Computed values

Q: What does r²SCAN give for GaMgLa2 [Cmcm]?
A: The shear modulus is 25.6 GPa, the Young's modulus is 65.2 GPa, the Poisson ratio is 0.27, the density is 5.52 g/cm³, the hydrostatic bulk modulus is 47.6 GPa and the universal anisotropy index is 1.1.

Task: estimate the r²SCAN result for AuCuCaP [P4/nmm].
Answer: mean interband ε2 from 800 to 2500 nm 16

Q: What does r²SCAN give for CoWB [P21/m]?
A: The formation energy is -0.33 eV/atom.

Task: estimate the r²SCAN result for AuPd3Ba2Ge4 [P-4m2].
Answer: interband ε2 (3 eV) 5.4 and interband ε2 (5 eV) 6.4